DFT results

[PBE0@PBE] ordered W0.75Mo0.25SSe in Cm, no. 8: calculated direct band gap = 2.482 eV